First-principles data

compound & symmetry & method & formation energy from the elements [eV/atom] \\
\hline
InCuNi2 & Pmmm & SevenNet-0 (machine-learned potential) & -0.03 \\